When Sc2CoNi [No. 123] is calculated with r2SCAN + SOC, the μ_orb of Sc (spins ∥ c) is -0.007 Bohr magnetons and the Sc orbital magnetic moment (spin quantization axis along a) is -0.006 Bohr magnetons.
We ran DFT (r2SCAN) on Ba2Pt4In3Sn [No. 115] and found that its EFG asymmetry (Ba) is 0.13.